Calculated properties

rock-salt CaTe [Fm-3m], neutral Te vacancy, 32-atom cell, Te-rich by MACE-MPA-0 (machine-learned potential) => formation energy 3.8 eV
B6N3As2P [P31m], (10-10) facet, 13.4-Å-thick slab by DFT-PBEsol => theoretical band gap 0.2 eV
Sc2GaAlS6 [R3] by PW91 (remark: doubtful: it includes the strain energy of another functional's geometry) => formation energy -1.4 eV per atom
TaMoCN [P-6m2], neutral C vacancy (V_C), supercell of 32 atoms by DFT-PBEsol => density of states within about 0.4 eV of the Fermi level 0.419 states/eV per atom
Al2Cu [Immm], Al-site Sn (Sn_Al), sublattice concentration 1/18 by DFT (LDA) (remark: doubtful: it includes the strain energy of another functional's geometry) => substitution energy 1.0 eV
Sr2OS [R-3m], (11-20) facet, 5.9-Å-thick slab by PBE0@PBE => ionization potential 5.1 eV
Al4As2PSb [Cm] by PBEsol0 => theoretical band gap 2.1 eV
ordered InAs0.5Sb0.5 [P3m1], neutral In vacancy (V_In) (next to 1 As and 3 Sb), supercell of 36 atoms by DFT-PBE => mean outward shift of the defect site's first shell of neighbours -0.477 Å, largest shift of a host atom 0.523 Å